Simulation summary

Sr6PdPt (space group Amm2) by r2SCAN+rVV10 → shortest Sr–Pt distance 3.04 Å, shortest Sr–Pd distance 3.08 Å
LaRu2As2 (space group I4/mmm) by DFT (r2SCAN) → shortest Ru–As distance 2.42 Å, shortest La–As distance 3.32 Å
In2ZrI4Cl2 (space group C2/m) by r2SCAN+rVV10 → shortest Zr–Cl distance 2.42 Å, shortest Zr–I distance 2.88 Å, shortest In–I distance 3.43 Å
SiAsSe3 (space group R-3) by r2SCAN+rVV10 → shortest Si–Se distance 2.29 Å, shortest As–Se distance 2.47 Å